First-principles data

anti-CdI2-type tantalum hemicarbide, (10-10)-oriented surface, thickness t = 8.0 Å | DFT (PBEsol) | average nearest-neighbour interatomic distance: 2.137 Å | extent of the slab's atomic coordinates along the surface normal: 6.701 Å | minimum interatomic distance: 2.091 Å
Bi2Sb2S3Te2Se [Cm], sheet, 1 layer | PBE+D3(BJ) (remark: doubtful) | ionisation energy: 5.05 eV